First-principles data

Compound	Symmetry	Case	Theory	Result
Zr2SSeTe2	P3m1	strained +4.5% in shear between [11-20] and [1-100]	DFT-LDA	electronic DOS in a window of about ±0.2 eV centered on the Fermi energy 0.223 states/eV per atom; total energy per atom referenced to zero strain 5.800 meV per atom; shearing stress 1.622 GPa
NaSbBr4	-	sheet	DFT (PBEsol)	average in-plane Young's modulus Y2D 14.38 N/m